When MnBe2P2 [I-42d] is calculated with r²SCAN+rVV10, the net spin moment is 0.0 Bohr magnetons per atom.
When Cs2Se2 [Immm] is calculated with r²SCAN+rVV10, the net spin moment is 0.0 Bohr magnetons per atom.